With r2SCAN+rVV10, we obtain for the reaction O-ZrCl(OH)2* + H2O → O-Zr(OH)3* + HCl (co-reactant's ligand exchange; following O-H* + ZrCl4 → O-ZrCl3* + HCl and then O-ZrCl3* + H2O → O-ZrCl2(OH)* + HCl and then O-ZrCl2(OH)* + H2O → O-ZrCl(OH)2* + HCl; the grafted Zr is bonded to one O and one OH of the surface) on α-cristobalite SiO2(101) with 4.9 single silanols per nm² (1.63 nm² cell) a vacuum-referenced highest occupied level of the unreacted slab of -8.04 eV, a slab ε_LUMO referenced to the vacuum level (before reaction) of -2.32 eV, a highest occupied level of the slab relative to the vacuum level after the reaction and removal of any gaseous product of -7.67 eV and an E_LUMO − E_vac of the slab after reaction, with any gaseous byproduct removed of -1.26 eV.